{"formula": "CuZn2AlSe4", "sg": "I-42m", "xc": "r2SCAN+rVV10", "ΔE for the lowest-energy site swap of two unlike atoms [eV]": 0.28}
{"formula": "stannite-type Cu2MnGeSe4", "xc": "r2SCAN", "E_f [eV/atom]": -0.46}
{"formula": "rhombohedral strontium lead sulfide SrPb3S4", "sg": "R-3m", "case": "neutral S vacancy (V_S)", "xc": "r2SCAN+rVV10", "total magnetic moment change ΔM upon vacancy formation [μB]": 0.00}
{"formula": "TaWN", "sg": "P4/nmm", "xc": "HSE06", "theoretical Eg [eV]": 0.00}
{"formula": "monoclinic terbium iron silicide TbFeSi2", "sg": "P21/m", "xc": "r2SCAN", "remark": "4f moments left out", "net spin moment [μB/atom]": 0.00}
{"formula": "tetragonal magnesium nickel oxide Mg7NiO8", "sg": "P4/mmm", "case": "neutral O vacancy (V_O), in the oxygen-rich limit", "xc": "r2SCAN+U", "energy of formation [eV]": 6.05}
{"formula": "rock-salt yttrium monobismuthide", "sg": "Fm-3m", "xc": "PBEsol", "bulk modulus B0 [GPa]": 60}
{"formula": "Ti6BAs2", "sg": "P-62m", "xc": "r2SCAN", "mass density [g cm⁻³]": 5.59, "formation energy with respect to competing phases [meV atom⁻¹]": -45, "cohesive energy [eV/atom]": 5.33, "density of states at the Fermi level [per eV per atom]": 0.35}
{"formula": "Li2Tl2SnTe4", "sg": "Fmm2", "xc": "r2SCAN+rVV10", "volume [Å³/atom]": 30.3}
{"formula": "K2Pd3Te4", "sg": "Fmmm", "xc": "r2SCAN+rVV10", "net spin moment [μB/atom]": 0.00}
{"formula": "Cu2CdSiS4", "sg": "Pmn21", "xc": "an optimally tuned hybrid with spin-orbit coupling", "theoretical Eg [eV]": 2.61, "experiment": "band gap 2.45 eV (orthorhombic)"}
{"formula": "beta′-molybdic oxide", "xc": "r2SCAN for the defects, against the other code's G0W0 band edges", "n-type doping limit below the G0W0 CBM [eV]": -0.10}
{"formula": "cubic zirconium mononitride", "case": "compare: structure", "xc": "PBEsol against the same structure relaxed again", "relative energy ΔE_PBEsol referenced to the lower-energy structure reported for the trial [meV atom⁻¹]": 3}
{"formula": "cubic Tc-Ni compound Tc3Ni", "sg": "Pm-3m", "xc": "r2SCAN", "surface energy of the most stable facet and termination [J/m2]": 2.42, "electron work function for the energetically most favorable surface orientation and termination [eV]": 5.18}
{"formula": "monoclinic Ca-Cu-Ga compound Ca2CuGa", "sg": "P21/m", "xc": "r2SCAN+rVV10", "mass density [g cm⁻³]": 3.57, "formation energy with respect to competing phases [meV atom⁻¹]": 38, "cohesive energy [eV/atom]": 3.19, "density of states at the Fermi level [per eV per atom]": 0.51}
{"formula": "monoclinic strontium niobium oxide Sr4Nb5O15", "sg": "C2/m", "xc": "r2SCAN", "bulk modulus B0 [GPa]": 196}